| Crystal | Case | Functional | Remark | Core-level C 1s binding energy (from the vacuum level of the adsorbate-free surface, calibrated to one measured line) [eV] |
|---|---|---|---|---|
| silanol-terminated SiO2 (α-cristobalite, (101) face) with 4.9 single ≡Si–OH sites per nm² | C atom (in C4H11O2Si; bonded to 3 H and O) of the adsorbed product of the step O-Si(nPr)(OMe)2* + H2O → O-Si(nPr)(OH)(OMe)* + MeOH (earlier: Si(nPr)(OMe)3 binds at O-H and loses OMe as MeOH), 0.61 nm⁻² coverage | r²SCAN ΔSCF on r²SCAN+rVV10 geometries | its lab check passed, but had no case like this; the product may have lower forms | 292.08 |